Calculated properties

Calculations on an In atom (bonded to 5 O; 3.84 Å from the defect) at interstitial H (charge -1; as H on metal; nearest metals Zn at 1.7 Å, In at 1.8 Å, In at 2.8 Å, Ga at 3.3 Å and Zn at 3.5 Å) in a-InGaZnO4 (cooling rate 3 K/ps) with HSE06 on r2SCAN geometries (remark: such values missed their lab check, which had only other elements; a learned potential made the glass; usually not the lowest form at this charge) yield a ¹¹⁵In quadrupolar coupling constant C_Q of -291 MHz.
Calculations on the reaction O-Sn(NMe2)3* → O-SnH(NMe2)2* + MeN=CH2 (β-hydride elimination; following O-H* + Sn(NMe2)4 → O-Sn(NMe2)3* + HNMe2; the grafted Sn is bonded to one O of the surface) on low-cristobalite SiO2(101) with 4.9 single silanol groups per square nanometre (slab model with a 1.63 nm² lateral cell) with transition-state theory on ωB97M-V//r2SCAN+rVV10 with a CCSD(T) cluster correction (remark: not checked against measurements) yield a base-10 logarithm of the barrier-crossing rate constant in s⁻¹ at 100 °C of -18.0, a base-10 logarithm of the barrier-crossing rate constant in s⁻¹ at 200 °C of -11.4, a base-10 logarithm of the barrier-crossing rate constant in s⁻¹ at 300 °C of -7.1 and a base-10 logarithm of the barrier-crossing rate constant in s⁻¹ at 400 °C of -4.1.